Computed values

PBE run on HfZr3Se8 (space group Amm2) finished: electron effective mass m* = 0.57 m_0
PBEsol run on MoSe2, ultrathin sheet (remark: doubtful) finished: electron effective mass m* = 0.54 m_0
PBEsol run on SrLaGaO4 (space group I4mm), +1.5% biaxial strain in the (110) plane finished: electron effective mass m* = 0.66 m_0
PBE run on ZrSi5Ge6 (space group C2, no. 5) finished: electron effective mass m* = 0.43 m_0